r²SCAN+rVV10 gives the reaction Ga* + F* + CH3OH(g) → Ga(OCH3)* + HF(g) at the added Ga atom (originally bonded to 6 F) on GaF3(01-12) with one added GaF3 unit (2.01 nm² cell) (remark: not checked against measurements; a state may be metastable) a reaction energy of the ligand's uptake of -0.40 eV.